First-principles data

* MoOCl₄(ads) → MoCl₄(ads) + O(ads) on Mo(110) at a Cl precoverage of 8.0 nm⁻², 1.12 nm² surface supercell: optB88-vdW//rev-vdW-DF2 (remark: the same calculation in rev-vdW-DF2 missed its lab check on clean surfaces' barriers; the layer rearranges into a higher form than its reference, and a lower one may exist; any barrier to entering the layer is left out) transition-state level on the energy profile, with the gas-phase reactant as zero -1.00 eV
* reaction Ru(acac)3* → Ru(acac)2* + acac* on Ru(0001) precovered with 1.3 acac per nm², 1.59 nm² cell, acac: acetylacetonate: optB88-vdW//rev-vdW-DF2 (remark: the same calculation in rev-vdW-DF2 missed its lab check on clean surfaces' barriers; the barrier may be too high, as the path starts above the reactants' lowest state; any barrier to entering the layer is left out; DFT didn't follow the whole path) transition-state level on the energy profile, with the gas-phase reactant as zero -1.79 eV